HSE06 predicts that cobalt-site platinum (3-fold site) in orthorhombic Co$_{5}$B$_{2}$Si (space group Fmmm) (1 in 20) (remark: doubtful: the cells may be in different spin or electronic states, so their differences needn't come from the stated change) has an energy of substitution of -0.71 eV.
rVV10 predicts that a 2D sheet of monoclinic MoZrTe$_{4}$ (space group Cm) (1 layer) (remark: doubtful: the average over energy may be far from the value at the Fermi level itself, and can even change the other way) has a density of electronic states g(E) within roughly 0.2 eV on either side of the Fermi level of 0.781 states/eV per atom.
HSE06 predicts that oxygen-site nitrogen in tetragonal strontium lutetium oxide (space group I4$_{1}$/amd) (1 in 16) (remark: doubtful) has a calculated max. energy gap near E$_{F}$ of 2.324 eV.
PBEsol gives the (001) surface plane of tetragonal protactinium tetrachloride (space group I4$_{1}$/amd) (5.6 Å film) a net magnetization of 0.20 μB/atom.
GLLB-SC gives the (11$\bar{2}$0) surface plane of trigonal barium zinc oxysulfide (space group P3m1) (6.0 Å film) a calculated lowest direct band-gap energy E$_{dir}$ of 5.119 eV.
r2SCAN gives oxygen-site phosphorus (4-fold site) in M-fergusonite lutetium niobate (3.12% P) a net spin magnetization integrated over the cell of 1 μ_B and a highest spin magnetic moment among all atomic sites of 0.405 μ_B.
HSE06 predicts that zinc-site gallium (site 4 of 4) in rhombohedral Zn$_{6}$SSe$_{5}$ (space group R3) (1 in 24) (remark: doubtful: the moment doesn't fit the electron count, so bands are partly filled on this k-mesh) has a calculated max. energy gap near E$_{F}$ of 1.963 eV, a calculated highest occupied to lowest unoccupied eigenvalue gap of 0.000 eV, a net spin magnetization integrated over the cell of 0.750 μ_B and a highest spin magnetic moment among all atomic sites of 0.213 μ_B.
HSE06 gives aluminum-site germanium in ReO3-type aluminum fluoride (1 in 16) an a-axis length of 3.626 Å, a ⟨d⟩ from the doped site to its 6 NNs of 1.929 Å and a change in average atomic volume of 2.091 %.
HSE03 predicts that a neutral oxygen interstitial defect in orthorhombic Ni$_{5}$PdFe$_{6}$ (space group Cmmm) (36-atom cell) has a highest spin magnetic moment among all atomic sites of 3.244 μ_B.
HSE06 gives the (1 1 0) face of BiAlPt2Zr2 (space group I-42d, #122) (t_film = 11.2 Å) a valence band maximum below the vacuum level of 3.98 eV.
WC predicts that the (10$\bar{1}$0) surface plane of hexagonal Al$_{3}$Co$_{2}$Ti$_{3}$ (space group P$\bar{6}$2m) (5.8 Å film) has a work function Φ of 3.69 eV.
r2SCAN predicts that a neutral Ga-on-Sb antisite (site 2 of 7) in GaAl6Sb7 (space group R3m) (42-atom cell) has a mean radial shift ⟨Δr⟩ of the defect's first neighbours (negative if inward) of -0.150 Å and a maximum host-atom displacement of 0.157 Å.
LDA predicts that the (010) surface plane of orthorhombic Cu$_{5}$Ag (space group Cmmm) (5.5 Å film) (remark: doubtful: it includes the strain energy of another functional's geometry) has an E$_{surf}$ of 2.41 J m⁻².
SG4 predicts that rhombohedral AlZn$_{2}$Au$_{4}$Mg (space group R$\bar{3}$m) has a density of electronic states g(E) within roughly 0.2 eV on either side of the Fermi level of 0.253 states/eV per atom.
r²SCAN+rVV10 gives monoclinic MnTi$_{2}$Te$_{6}$ (space group C2/m) a net magnetization of 0.38 μB/atom.
PBEsol gives the (11-20) surface of RbMnVCl6 (space group P312) (6.3 Å film) an E$_{surf}$ of 0.16 J m⁻².
r2SCAN gives the (100) surface of CaRh2Al2 (space group P4/nmm) (4.3 Å film) a density of electronic states g(E) within roughly 0.2 eV on either side of the Fermi level of 0.590 states/eV per atom.
MS-PBEl predicts that the (100) surface plane of orthorhombic MgCaGe (space group Pnma) (14.8 Å film) (remark: doubtful: it includes the strain energy of another functional's geometry) has an E$_{surf}$ of 0.83 J m⁻².
PBE0 predicts that vysotskite (palladium sulfide) has a calculated max. energy gap near E$_{F}$ of 1.524 eV and a calculated highest occupied to lowest unoccupied eigenvalue gap of 1.524 eV. In the lab, it shows a band gap of 1.6 eV.
r2SCAN predicts that monoclinic Pd$_{12}$RhCo$_{2}$ (space group C2/m) has a volume per atom of 14.4 Å³ per atom.
HSE06 predicts that copper-site selenium in chalcopyrite CuBS$_{2}$ (1 in 8) (remark: doubtful: it includes the strain energy of another functional's geometry) has an energy of substitution of 4.15 eV.
r2SCAN gives silicon-site indium in tetragonal OsBeSi (space group I4mm) (1 in 9) an a-axis length of 3.014 Å, a lattice parameter c of 7.706 Å, a ⟨d⟩ from the doped site to its 10 NNs of 2.593 Å and a change in average atomic volume of 3.046 %.
PBEsol gives a neutral Gd vacancy (20-fold site) in GdCo4B (space group P6/mmm) (36-atom cell) a mean radial shift ⟨Δr⟩ of the defect's first neighbours (negative if inward) of -0.082 Å and a maximum host-atom displacement of 0.366 Å.
r2SCAN gives the (001) surface of Au3Ag2Zn2 (space group C2/m) (12.6 Å film) an average nearest-neighbor distance of 2.655 Å, a distance between the top and bottom atomic planes of the slab of 11.35 Å and a minimum nearest-neighbour distance of 2.581 Å.